formula, symmetry, case, functional, mean distance from Bi to its 8 nearest neighbours [Å], mean distance from In to its 8 nearest neighbours [Å]
InBiV2O8, "P2/c, monoclinic", superlattice with a 2 + 2 repeat, r2SCAN, 2.443, 2.298